Within RPBE on rescaled r2SCAN geometries, VSi2 [P6222] (remark: not checked against measurements) is found to have a bulk Sharvin conductance per unit area in the [11-2-3] direction at 300 K of 0.448 ×10¹⁵ S/m².
nickel (Ni) [#225] was studied in PBEsol (remark: not checked against measurements), where its bulk Sharvin conductance per unit area in the [1-21] direction at 300 K equals 1.90 ×10¹⁵ S/m².
tantalum nitride (TaN) [#225] was studied in r2SCAN (remark: not checked against measurements), where its bulk Sharvin conductance per unit area in the [011] direction at 300 K equals 1.65 ×10¹⁵ S/m².
triniobium aluminide (Nb3Al) [#223] was studied in PBEsol + non-self-consistent spin-orbit coupling on rescaled r2SCAN geometries (remark: not checked against measurements), where its bulk Sharvin conductance per unit area in the [110] direction at 300 K equals 0.935 ×10¹⁵ S/m².
Al2Sc [Fd-3m] was studied in PBEsol on rescaled r2SCAN geometries (remark: not checked against measurements), where its bulk Sharvin conductance per unit area in the [10-1] direction at 300 K equals 0.545 ×10¹⁵ S/m².
Within r2SCAN, Al3Pd2 [#164] (remark: not checked against measurements) is found to have a bulk Sharvin conductance per unit area in the [2-1-10] direction at 300 K of 0.538 ×10¹⁵ S/m².